Simulation summary

PET-OMAD-S (machine-learned potential) run on Sc₃PbS₄ (space group Pm3̄m) finished: ΘD (elastic) = 340.0 K
PBEsol run on GaBP2 (space group P3m1) finished: ΘD (elastic) = 610.9 K
PBEsol run on K₄Cl₃F (space group Pm3̄m) finished: ΘD (elastic) = 251.9 K
PBEsol run on YAlN2 (space group P3m1) finished: ΘD (elastic) = 441.1 K
PBEsol run on ScAlP₂ (space group P4̄m2) finished: ΘD (elastic) = 244.0 K
PET-OMAD-S (machine-learned potential) run on In₂AlP₃ (space group Imm2) finished: ΘD (elastic) = 328.2 K
r2SCAN run on RuPtAgAl (space group F4̄3m) finished: ΘD (elastic) = 300.1 K
PBEsol run on CdZn₂SSe₂ (space group I4̄m2) finished: ΘD (elastic) = 251.4 K